Calculated properties

## Cs2AcPu3O12 (#2)
r²SCAN results
total spin moment M_spin with spin–orbit coupling (SOC): 2.79 μB per formula unit

## BaIrO3 (#15)
r²SCAN results
total spin moment M_spin with spin–orbit coupling (SOC): 0.51 μB per formula unit

## CsUIrO6 (#74)
r²SCAN results
total spin moment M_spin with spin–orbit coupling (SOC): 0.21 μB per formula unit

## Ca2BiIrO6 (#14)
r²SCAN results
total spin moment M_spin with spin–orbit coupling (SOC): 1.10 μB per formula unit

## MnIrO4 (#14)
r²SCAN+U results
total spin moment M_spin with spin–orbit coupling (SOC): 0.16 μB per formula unit

## LiRa3IrO6 (#15)
r²SCAN results
total spin moment M_spin with spin–orbit coupling (SOC): 1.64 μB per formula unit